Compound; Space group; System; Theory; Remark; Energy of formation [eV]
Hf3Zr3CN3; P1, no. 1; point defect v(Hf)^0 (site 3 of 3), 30-atom simulation cell, with respect to the elemental phases; optB88-vdW; doubtful: it includes the strain energy of another functional's geometry; 3.03
Mg3IrZn8; Cm; neutral C interstitial, 36-atom cell, from the pure elements; PET-MAD-S 1.6 (machine-learned potential); -; 2.81
NbTi2C3; P-3m1, no. 164; point defect v(C)^0 (next to 3 Nb and 3 Ti), 24-atom simulation cell, with respect to the elemental phases; r²SCAN+D3(BJ); -; 1.07
ScHfTaO6; P4_2nm, no. 102; point defect v(Ta)^0, 36-atom simulation cell, with respect to the elemental phases; DFT-r2SCAN; -; 19.08
Ta3V3Rh2; R32, no. 155; point defect Va(Ta)^0, 32-atom simulation cell, with respect to the elemental phases; DFT-r2SCAN; -; 3.75
Sr2Ca6IrPd; Fm-3m, no. 225; point defect Pd(i)^0, 30-atom simulation cell, with respect to the elemental phases; DFT-r2SCAN; -; -0.87
Sr2Ag4SbAs3; P-4m2; neutral Sr vacancy, 30-atom cell, from the pure elements; DFT-PBEsol; -; 3.71
SnGe6S3Te4; Cm, no. 8; point defect v(Ge)^0 (3-fold site), 28-atom simulation cell, with respect to the elemental phases; DFT-r2SCAN; doubtful: it includes the strain energy of another functional's geometry; 0.07
In4AlP3As2; Imm2, no. 44; point defect v(P)^0 (next to 2 Al and 2 In), 30-atom simulation cell, with respect to the elemental phases; DFT (LDA); doubtful: it includes the strain energy of another functional's geometry; 3.25
Li2RhGa; F-43m, no. 216; point defect v(Li)^0 (next to 4 Ga and 4 Li), 32-atom simulation cell, with respect to the elemental phases; DFT-PBEsol; -; 1.08
SnSi5C6; Pmm2, no. 25; point defect v(Sn)^0, 48-atom simulation cell, with respect to the elemental phases; SevenNet-l3i5 (machine-learned potential); -; 3.36
CsAgCl3; I4/mmm, no. 139; point defect C(i)^0, 40-atom simulation cell, with respect to the elemental phases; SevenNet-l3i5 (machine-learned potential); -; 2.22
GaSi3C3N; Pm; neutral Ga vacancy, 32-atom cell, from the pure elements; r²SCAN+rVV10; doubtful: it includes the strain energy of another functional's geometry; 5.86
Sr3IrO6; P2_1/c, no. 14; point defect v(O)^0 (site 1 of 3), 40-atom simulation cell, with respect to the elemental phases; DFT-HSE06; "not the ground state; doubtful: it includes the strain energy of another functional's geometry"; 2.81
Ga6NP3As2; P1, no. 1; point defect v(As)^0 (site 1 of 2), 24-atom simulation cell, with respect to the elemental phases; WC; doubtful: it includes the strain energy of another functional's geometry; 2.02
FeTeSe; P2/m, no. 10; point defect v(Se)^0, 24-atom simulation cell, with respect to the elemental phases; DFT-r2SCAN; doubtful; 2.14
Sn4Ge2STe5; P3m1, no. 156; point defect v(Sn)^0 (site 1 of 4), 36-atom simulation cell, with respect to the elemental phases; DFT-r2SCAN; -; 0.28
Sn2Sb2Te5; P-3m1, no. 164; point defect H(i)^0, 36-atom simulation cell, with respect to the elemental phases; PET-OMAD-S (machine-learned potential); doubtful: it includes the strain energy of another functional's geometry; 0.76
LaZrAs; P4/nmm; neutral As vacancy, 24-atom cell, from the pure elements; DFT-PBEsol; -; 4.70
CaPtAs; P-6m2, no. 187; point defect Pt(As)^0 (site 2 of 2), 36-atom simulation cell, with respect to the elemental phases; r²SCAN-L; doubtful: it includes the strain energy of another functional's geometry; 1.50
InGa5P6; Pmm2, no. 25; point defect In(Ga)^0 (site 2 of 3), 24-atom simulation cell, with respect to the elemental phases; TM; doubtful: it includes the strain energy of another functional's geometry; 0.50
In3GaAl4N8; Cm; neutral Al vacancy (site 3 of 4), 32-atom cell, from the pure elements; DFT-PBEsol; doubtful: the cell isn't fully relaxed; 8.87
TiAuZn2; Fm-3m, no. 225; point defect v(Zn)^0, 32-atom simulation cell, with respect to the elemental phases; DFT-r2SCAN; -; 0.41
Ba2IrPt3Ge4; P-4m2, no. 115; point defect Ba(i)^0, 30-atom simulation cell, with respect to the elemental phases; DFT-HSE06; doubtful: it includes the strain energy of another functional's geometry; 3.20
Pb4Cd3SnSe8; Pm, no. 6; point defect Sn(Pb)^0 (site 1 of 4), 32-atom simulation cell, with respect to the elemental phases; DFT-PBEsol; -; 0.24
LaYS2; R-3m, no. 166; point defect v(La)^0, 28-atom simulation cell, with respect to the elemental phases; DFT-PBEsol; -; 2.20
Pt5PbSi; P4/mmm, no. 123; point defect v(Pt)^0 (11-fold site), 28-atom simulation cell, with respect to the elemental phases; DFT (LDA); doubtful: it includes the strain energy of another functional's geometry; 1.37
Pt2Se3Te; P3m1, no. 156; point defect Pt(Te)^0 (site 2 of 2), 36-atom simulation cell, with respect to the elemental phases; rVV10; -; 0.92
CoNi3Cu2Al6; Amm2, no. 38; point defect v(Ni)^0 (site 3 of 3), 24-atom simulation cell, with respect to the elemental phases; TM; doubtful: it includes the strain energy of another functional's geometry; 1.41
LaSc3Al8; P3m1; neutral Sc vacancy (next to 12 Al, 1 La and 3 Sc), 36-atom cell, from the pure elements; DFT-PBEsol; -; 2.77
In5Ga3Se7S; P1; neutral In interstitial, 32-atom cell, from the pure elements; HSE06+D3(BJ); doubtful: it includes the strain energy of another functional's geometry; 1.57
Cd3ZnSe3Te; R3m, no. 160; point defect Se(Te)^0, 32-atom simulation cell, with respect to the elemental phases; SCAN; doubtful: it includes the strain energy of another functional's geometry; -0.49